| crystal | space group | system | method | result | observed |
|---|---|---|---|---|---|
| half-Heusler ThPtSn | - | - | r2SCAN meta-GGA | density 11.54 g/cm³; energy above competing phases -111 meV/atom; cohesive energy 6.11 eV/atom | - |
| Y5HfAl3Si6 | No. 44 | - | r2SCAN meta-GGA | density 4.91 g/cm³; energy above competing phases 14 meV/atom; cohesive energy 5.13 eV/atom; states at Fermi level 0.31 per eV per atom | - |
| Cs2BeSiH6 | No. 156 | - | r2SCAN meta-GGA | density 2.42 g/cm³; energy above competing phases 46 meV/atom; cohesive energy 2.63 eV/atom | - |
| Ac3Ru4Ge13 | No. 223 | - | r2SCAN meta-GGA | density 8.39 g/cm³; energy above competing phases 149 meV/atom; cohesive energy 4.66 eV/atom; states at Fermi level 0.47 per eV per atom | - |
| Sr3Ga2As2S2 | R-3m | - | r2SCAN meta-GGA | density 4.41 g/cm³; energy above competing phases 18 meV/atom; cohesive energy 4.04 eV/atom | - |
| TlLaMo2O8 | No. 82 | - | r2SCAN meta-GGA | density 5.97 g/cm³; cohesive energy 5.74 eV/atom | - |
| ErY16Ni15O55F | No. 160 | - | r2SCAN+U | density 5.82 g/cm³; energy above competing phases 96 meV/atom | - |
| Mg5N3 | No. 63 | - | r2SCAN+rVV10 | density 2.47 g/cm³; energy above competing phases 119 meV/atom; cohesive energy 3.71 eV/atom; states at Fermi level 0.16 per eV per atom | - |
| Fe5Pt4Au | No. 83 | - | r2SCAN meta-GGA | density 14.80 g/cm³; energy above competing phases 26 meV/atom; cohesive energy 5.20 eV/atom; states at Fermi level 0.55 per eV per atom | - |
| CsSc2NbS4 | No. 13 | - | r2SCAN+rVV10 | density 4.34 g/cm³; energy above competing phases 159 meV/atom; cohesive energy 5.26 eV/atom; states at Fermi level 0.45 per eV per atom | - |
| InGaAl2O6 | No. 15 | - | r2SCAN meta-GGA | density 4.79 g/cm³; energy above competing phases 105 meV/atom; cohesive energy 5.47 eV/atom | - |
| Nb2Se3 | No. 190 | - | r2SCAN+rVV10 | density 6.77 g/cm³; energy above competing phases 32 meV/atom; cohesive energy 5.34 eV/atom; states at Fermi level 0.29 per eV per atom | Nb2Se3 (Mo2S3 type, P21/m): density 7.012 g/cm³ (X-ray density, X-ray diffraction) |
| Ac4Cu3WO12 | No. 167 | - | r2SCAN+U | density 9.28 g/cm³; energy above competing phases 47 meV/atom | - |
| Ba16Ag15Sb15PH | No. 38 | - | HSEsol | density 6.48 g/cm³; energy above competing phases 26 meV/atom | - |
| ZrIrAl | No. 62 | - | r2SCAN meta-GGA | density 9.91 g/cm³; energy above competing phases -16 meV/atom; cohesive energy 6.49 eV/atom; states at Fermi level 0.52 per eV per atom | - |
| CrB-type ThRu | - | - | r2SCAN meta-GGA | density 12.39 g/cm³; energy above competing phases -113 meV/atom; cohesive energy 6.66 eV/atom; states at Fermi level 0.60 per eV per atom | - |
| NaSi6N4 | No. 9 | - | r2SCAN meta-GGA | density 2.75 g/cm³; energy above competing phases 63 meV/atom; cohesive energy 5.19 eV/atom | - |
| Zn2SnSe4 | No. 82 | - | r2SCAN+rVV10 | density 5.35 g/cm³; energy above competing phases 27 meV/atom; cohesive energy 3.16 eV/atom | - |
| WMnIr2 | No. 123 | - | r2SCAN meta-GGA | density 18.03 g/cm³; energy above competing phases 5 meV/atom; cohesive energy 6.74 eV/atom; states at Fermi level 0.49 per eV per atom | - |
| CdZrO3 | No. 62 | - | r2SCAN meta-GGA | density 6.61 g/cm³; energy above competing phases 39 meV/atom; cohesive energy 5.77 eV/atom | - |
| GaAl3O6 | Ia-3 | - | r2SCAN meta-GGA | density 4.52 g/cm³; energy above competing phases 57 meV/atom; cohesive energy 6.01 eV/atom | - |
| In3SbTe2 | No. 156 | - | r2SCAN+rVV10 | density 5.62 g/cm³; cohesive energy 2.95 eV/atom | - |
| Ti8O15 | No. 12 | - | r2SCAN meta-GGA | density 4.02 g/cm³; energy above competing phases 13 meV/atom; cohesive energy 6.75 eV/atom; states at Fermi level 0.15 per eV per atom | - |
| In2TeSe4 | No. 87 | - | r2SCAN+rVV10 | density 5.61 g/cm³; energy above competing phases -2 meV/atom; cohesive energy 3.15 eV/atom | - |
| CsCaAs | P4/nmm | - | r2SCAN+rVV10 | density 3.78 g/cm³; energy above competing phases -107 meV/atom; cohesive energy 3.10 eV/atom | - |
| BaMgSi | No. 129 | - | optB86b-vdW | density 3.80 g/cm³; energy above competing phases -85 meV/atom; states at Fermi level 0.11 per eV per atom | density 3.81 g/cm³ (anti-PbFCl type, directly measured density) |
| Bi3SbS6 | No. 6 | - | r2SCAN+rVV10 | density 6.04 g/cm³; energy above competing phases 29 meV/atom; cohesive energy 3.28 eV/atom | - |
| KLuGa2S5 | P-4m2 | - | r2SCAN+rVV10 | density 4.24 g/cm³; cohesive energy 4.36 eV/atom | - |
| MgNiIr4Zn2 | No. 25 | - | r2SCAN meta-GGA | density 14.78 g/cm³; energy above competing phases 94 meV/atom; cohesive energy 4.90 eV/atom; states at Fermi level 0.67 per eV per atom | - |
| KTcO3 | Pm-3m | - | r2SCAN meta-GGA | density 5.24 g/cm³; energy above competing phases -1 meV/atom; cohesive energy 4.93 eV/atom; states at Fermi level 0.28 per eV per atom | - |
| TlGaTi4O10 | No. 87 | - | r2SCAN meta-GGA | density 5.41 g/cm³; energy above competing phases 11 meV/atom; cohesive energy 6.15 eV/atom | - |
| CaHf6WO16 | No. 1 | spin-paired calculation | r2SCAN meta-GGA | density 9.02 g/cm³; cohesive energy 7.42 eV/atom | - |